DFT (r2SCAN) predicts that BiInMg4 (P4/mmm, tetragonal) has an interband ε2 (3 eV) of 28 and an interband ε2 (5 eV) of 4.1.

DFT (r2SCAN) gives Sn12EuNa10 (I-43m, cubic) an energy above hull of 0.0 meV/atom, a cohesive energy of 2.60 eV/atom, a density of 4.23 g/cm³ and a formation energy with spin-orbit coupling of -0.341 eV/atom.

r2SCAN+rVV10 predicts that C16H40Br6Mg4O5 (I-4) has a volume of 11 Å³ per atom.

DFT (r2SCAN) gives Pt4MgSc5 (P4/mmm, tetragonal) a mean Bader charge (Sc) of 1.57 e and a mean Bader charge (Pt) of -1.90 e.

r2SCAN+rVV10 gives Os2Ca2I (P63/mmc, hexagonal) a states at the Fermi level per eV per atom of its element (Ca 3d) of 0.11, a states at the Fermi level per eV per atom of its element (Os 5d) of 0.34 and a states at the Fermi level per eV per atom of its element (I 5p) of 0.005.

hybrid DFT (HSE06) predicts that CdCuCs2Br6 (I4/mmm, tetragonal) has a calculated least direct gap of 1.81 eV.

hybrid DFT (HSE06) predicts that LaBaSb2Te6 (P21/c, monoclinic) has a calculated least direct gap of 0.86 eV, a calculated band gap with spin-orbit coupling of 0.38 eV and a calculated least direct gap with spin-orbit coupling of 0.79 eV.

DFT (r2SCAN) predicts that RhYB4 (Pbam, orthorhombic) has a permittivity at 633 nm (ε1) of 9.8 and a permittivity at 633 nm (ε2) of 15.